Ga5AlN5As (space group P3), v(Ga)^× (site 3 of 3), 36-atom host supercell, chemical potentials taken from the elemental phases / hybrid DFT (HSE06) (remark: doubtful: it includes the strain energy of another functional's geometry) / defect formation energy 7.37 eV
TaMo3Si2Ge6 (space group Pm), neutral Ta-on-Mo antisite (next to 5 Ge and 4 Si), 24-atom cell, from the pure elements / DFT (r2SCAN) / defect formation energy 0.19 eV
La2Ir3CuP4 (space group P-4m2), v(La)^×, 30-atom host supercell, chemical potentials taken from the elemental phases / DFT-PBEsol / defect formation energy 5.20 eV
InAu2Sb (space group P-6m2), In(Sb)^×, 32-atom host supercell, chemical potentials taken from the elemental phases / PBEsol+D3(BJ) (remark: doubtful: it includes the strain energy of another functional's geometry) / defect formation energy -0.35 eV
Ga7PSb6 (space group P1), v(Ga)^× (site 1 of 7), 28-atom host supercell, chemical potentials taken from the elemental phases / DFT-PBEsol / defect formation energy 2.21 eV
Ta2TiPt2Se10 (space group P1), Se(i)^×, 30-atom host supercell, chemical potentials taken from the elemental phases / DFT (LDA) (remark: doubtful: it includes the strain energy of another functional's geometry) / defect formation energy 1.22 eV
Zr3PbO8 (space group I-42m), Pb(i)^×, 24-atom host supercell, chemical potentials taken from the elemental phases / DFT (LDA) (remark: doubtful: it includes the strain energy of another functional's geometry) / defect formation energy 5.36 eV
Ta2W2MoS10, Ta(W)^× (site 1 of 2) in a sheet, 30-atom host supercell, chemical potentials taken from the elemental phases / PET-OMat-S (machine-learned potential) / defect formation energy -0.63 eV